compound, space group, system, theory, remark, result
K2YNb5O15, "Cmmm, no. 65", -, r²SCAN, has imaginary modes, electronic permittivity 5.41; refractive index 2.33; birefringence 0.153; reflectance below the gap 0.159; electronic polarisability 43.8 Å³ per formula unit; highest polar longitudinal frequency 923 cm-1
LaPt2B, "P6222, no. 180", -, r²SCAN, without LO-TO splitting, highest zone-center phonon 605 cm⁻¹
dibarium silicide, "Pnma, no. 62", temperature: 300 K, r²SCAN, -, lattice thermal conductivity 1.1 W/(m K); isotopically pure lattice thermal conductivity 1.1 W/(m K); lattice thermal conductivity in 100 nm grains 0.83 W/(m K); lattice thermal diffusivity 1.0 mm²/s; isochoric heat capacity 1.04 MJ/(m³ K); heat capacity weighted anharmonic linewidth percent of frequency 2.6
Sc(H2PO4)3, R3c, electrons, r2SCAN + SOC, "The electrons are so heavy that they may hop rather than move in bands, which the calculation assumes", Seebeck coefficient at 300 K (doping 1e+18 per cm³) -761 μV/K; Seebeck coefficient at 300 K (doping 1e+19 per cm³) -563 μV/K; Seebeck coefficient at 300 K (doping 1e+20 per cm³) -365 μV/K; Seebeck coefficient at 300 K (doping 1e+21 per cm³) -169 μV/K
AgMg2F5, "Cmcm, no. 63", -, r²SCAN, -, strongest infrared line 448 cm-1; strongest infrared line's intensity 383 km/mol; total infrared intensity 1973 km/mol; highest polar longitudinal frequency 579 cm-1
2H-calcium digermanide, -, -, HSE06 + SOC, -, undoped Seebeck coefficient with scattering by density of states (300 K) 22 μV/K; undoped Seebeck coefficient with scattering by density of states (600 K) 57 μV/K; undoped Seebeck coefficient with scattering by density of states (900 K) 64 μV/K
PrRu2Ge2, I4/mmm, -, r²SCAN, -, phonon-limited resistivity at 300 K 17.0 μΩ cm
Ba3Ga4O9, P-1, electrons, r2SCAN + SOC, -, highest power factor over relaxation time (300 K) 2.6 ×10¹⁰ W/(m K² s); highest power factor over relaxation time (600 K) 7.2 ×10¹⁰ W/(m K² s); highest power factor over relaxation time (900 K) 13 ×10¹⁰ W/(m K² s)
CuNi2IrO6, "R3, no. 146", temperature: 600 K, r2SCAN+U, "metallic, and in good metals electrons carry most of the heat; the lattice part leaves out scattering by electrons, so may be too high", lattice thermal conductivity (a) 4.2 W/(m K); lattice thermal conductivity (b) 4.2 W/(m K); lattice thermal conductivity (c) 4.2 W/(m K)
DyPt3B, "P4mm, no. 99", -, r2SCAN + SOC, "The undoped crystal's own electrons and holes change the coefficient by 10 μV/K or more up to 10²¹ per cm³ at 300 K, up to 10²¹ at 600 K and up to 10²¹ at 900 K, and the second set's often at heavier doping and lower temperature too. Those values, of which some even have their sign reversed, hang on the overlap, and on giving electrons and holes the same relaxation time. r2SCAN can close a real gap. In the DFT code and without spin-orbit coupling, HSE06 gives these bands no gap", "undoped conductivity over relaxation time (a, 300 K) 300 ×10¹⁸ per Ω m s; undoped conductivity over relaxation time (a, 600 K) 300 ×10¹⁸ per Ω m s; undoped conductivity over relaxation time (a, 900 K) 310 ×10¹⁸ per Ω m s; undoped conductivity over relaxation time (c, 300 K) 410 ×10¹⁸ per Ω m s; undoped conductivity over relaxation time (c, 600 K) 410 ×10¹⁸ per Ω m s; undoped conductivity over relaxation time (c, 900 K) 420 ×10¹⁸ per Ω m s"
CaVSbO6, "P-31c, no. 163", holes, HSE06 + SOC, -, Seebeck coefficient at 300 K (doping 1e+18 per cm³) 792 μV/K; Seebeck coefficient at 300 K (doping 1e+19 per cm³) 594 μV/K; Seebeck coefficient at 300 K (doping 1e+20 per cm³) 395 μV/K; Seebeck coefficient at 300 K (doping 1e+21 per cm³) 195 μV/K
Ti2FeNiSb2, "R3m, no. 160", -, r²SCAN, -, vibrational free energy (50 K) 38 meV/atom; vibrational free energy (100 K) 36 meV/atom; vibrational free energy (200 K) 22 meV/atom; vibrational free energy (298 K) -1 meV/atom; vibrational free energy (600 K) -117 meV/atom; vibrational free energy (1000 K) -328 meV/atom
CsCdAuS2, "Cmme, no. 67", holes, HSE06 + SOC, -, highest power factor over relaxation time (300 K) 12 ×10¹⁰ W/(m K² s); highest power factor over relaxation time (600 K) 26 ×10¹⁰ W/(m K² s); highest power factor over relaxation time (900 K) 36 ×10¹⁰ W/(m K² s)
SrAgP, "P63/mmc, no. 194", holes, HSE06 + SOC, -, Seebeck coefficient at 600 K (doping 1e+18 per cm³) 472 μV/K; Seebeck coefficient at 600 K (doping 1e+19 per cm³) 278 μV/K; Seebeck coefficient at 600 K (doping 1e+20 per cm³) 112 μV/K
GdMoO4Br, "P-1, no. 2", -, r²SCAN, without LO-TO splitting, highest zone-center phonon 957 cm⁻¹
gillespite-type BaCrSi4O10, -, -, r2SCAN+U, without LO-TO splitting, highest zone-center phonon 1281 cm⁻¹